Calculated properties

Compound & Space group & Method & Remark & ΔE$_{f}$ [eV/atom] \\
\hline
CrMoB$_{8}$ & C2/m & PET-OMat-S (machine-learned potential) & - & -0.18 \\
HgZn$_{5}$S$_{6}$ & P3m1 & DFT (PBE) & doubtful: it includes the strain energy of another functional's geometry & -0.70 \\
Sr$_{2}$TiNbO$_{6}$ & P4/mmm & DFT (PBE) & - & -3.00 \\
MnGe$_{3}$Se$_{3}$Te & P4/mmm & DFT (PBE) & not the ground state; doubtful: it includes the strain energy of another functional's geometry & -0.16 \\